[r2SCAN+D4] Cl1 Ho1 O1 in P4/nmm: lowest Γ-point optical vibrational wavenumber = 100 cm^-1, highest optical phonon frequency for q → 0 including the nonanalytic term = 590 cm^-1, smallest principal static dielectric constant = 10.35